- amorphous 4:2:3 indium-gallium-zinc oxide, In atom (bonded to 4 O; to 5 O without the defect; 2.32 Å from the defect) at an O vacancy (charge 0; the missing O was bonded to 1 In, 1 Ga and 1 Zn; nearest metals Ga at 1.6 Å, Zn at 1.7 Å, In at 2.3 Å, In at 3.0 Å and Zn at 3.1 Å): HSE06 on r2SCAN geometries (remark: such values missed their lab check, which had only other elements; a learned potential made the glass) quadrupole coupling constant C_Q of ¹¹⁵In 226 MHz